Calculated properties

With G0W0@r²SCAN, we obtain for ZnMnFe4O8 [F-43m] a minimum spin-conserving direct band gap (r2SCAN+G0W0) of 1.68 eV, a spin splitting of the conduction band edge (r2SCAN+G0W0) of 1.79 eV, a G0W0 quasiparticle band gap (r2SCAN starting point) of 1.68 eV and an exchange splitting of the valence band maximum from G₀W₀ on top of r²SCAN of 0.25 eV.
With r2SCAN, we obtain for YMgB8 [Pmc21] a formation energy of -0.4 eV per atom.
Calculations on half-Heusler HfIrSb with HSE06 yield a calculated direct band gap of 1.64 eV.
With r²SCAN+U, we obtain for Cr2OF3 [C2/c] a formation energy of -2.6 eV per atom.